Task: estimate the r2SCAN meta-GGA result for tin incorporated on the germanium sublattice (Sn(Ge)) in TaGe (space group P2₁3) (1/16 substitution).
Answer: unit cell dimension a 5.129 angstrom, ⟨dNN⟩ (dopant site, 13-fold coordination) 2.982 angstrom and relative change in volume per atom 1.197 %

Task: estimate the PET-MAD-S 1.6 (machine-learned potential) result for V₃NbB₄ (space group Cm).
Answer: ΔEf -0.84 eV atom⁻¹

Task: estimate the HSE06 hybrid DFT result for gallium incorporated on the arsenic sublattice (Ga(As)) in Ca₃AsP₂ (space group P-62m) (1/6 substitution) (remark: doubtful: it includes the strain energy of another functional's geometry).
Answer: substitutional energy 2.15 eV

Q: What does HSE06 hybrid DFT give for magnesium incorporated on the cobalt sublattice (Mg(Co)) in CoScCa₃O₆ (space group R-3c) (1/4 substitution)?
A: The computed E_gap (HOMO-LUMO) is 1.912 eV, the total spin magnetic moment of the cell is 1 Bohr magnetons and the max. atomic spin moment ms is 0.627 Bohr magnetons.

Q: What does TM give for neutral hafnium on the titanium site (Hf(Ti)) in Ti₂NbHfO₈ (space group Immm) (36-atom simulation cell)?
A: The average DOS within approximately ±0.4 eV of the Fermi level is 0.366 states/eV per atom, the spin polarization near EF is 44.63 %, the total spin magnetic moment of the cell is 2.891 Bohr magnetons and the max. atomic spin moment ms is 0.396 Bohr magnetons.

Task: estimate the DFT (PBEsol) result for nitrogen incorporated on the oxygen sublattice (N(O)) (site 4 of 4) in MgO₈Cl₂ (space group P2₁/c) (1/32 substitution).
Answer: substitutional energy 4.56 eV

Task: estimate the r²SCAN+D3(BJ) result for CrV₂S₆ (space group C2/m).
Answer: volume 18.0 Å³/atom

Task: estimate the DFT (PBEsol) result for a neutral F vacancy in LiF2H (space group R-3m) (32-atom cell).
Answer: total spin magnetic moment of the cell 1 Bohr magnetons and max. atomic spin moment ms 0.358 Bohr magnetons

Q: What does HSE06 hybrid DFT give for InRh₄Se₈(001) (space group F-43m) (d_slab = 10.5 Å)?
A: The computed electronic band gap is 0.00 eV.

Q: What does rMS-RPBEl give for bismuth incorporated on the tellurium sublattice (Bi(Te)) (4-fold site) in Sn₃MoS₄Te₄ (space group Cm) (1/8 substitution) (remark: doubtful: the cells may differ in a second way, such as a distortion that only some of them made, so their differences needn't come from the stated change)?
A: The average DOS within approximately ±0.4 eV of the Fermi level is 0.435 states/eV per atom.

Task: estimate the r2SCAN meta-GGA result for the (010) surface of Ba2SrAl2As4 (space group C2/m) (6.2 Å film).
Answer: electron affinity (EA) 2.71 eV

Q: What does DFT (PBEsol) give for the (11-20) surface of La2RuSi (space group R3m) (10.4 Å film)?
A: The surface energy is 1.06 J/m².

Q: What does HSE06 hybrid DFT give for Co₄ScSb₂(100) (space group P4₂/mnm) (d_slab = 3.6 Å)?
A: The total magnetic moment per atom is 1.10 μB/atom.

Task: estimate the BEEF-vdW result for a neutral missing selenium atom (v(Se)) in ordered PdSe₀.₅S₁.₅ (space group Pc) (24-atom supercell, elemental reference states) (remark: doubtful: it includes the strain energy of another functional's geometry).
Answer: ΔEf 1.43 eV

Task: estimate the optPBE-vdW result for HfSc₂Mg(11-20) (space group R-3m) (d_slab = 11.1 Å) (remark: doubtful: it includes the strain energy of another functional's geometry).
Answer: surface energy 1.32 J/m²

Task: estimate the optPBE-vdW result for a neutral Ge vacancy (site 3 of 6) in SnSiGe2 (space group Pmm2) (32-atom cell).
Answer: max. atomic spin moment ms 0.000 Bohr magnetons